r2SCAN gives the bismuth tantalum oxide BiTaO5 (P-1, #2) a net magnetic moment of 0.00 μB/atom.

RPBE gives cubic Laves phase Al2Ca an adsorption energy of N by RPBE of -1.11 eV.

r2SCAN gives intermetallic TaFeRuAl (F-43m, #216) a density of 11.09 g/cm³, an energy above competing phases of 31 meV/atom and a cohesive energy of 6.16 eV/atom.

PBE0 gives Al2PI2Br (I-42d, #122) a net magnetic moment of 0.00 μB/atom.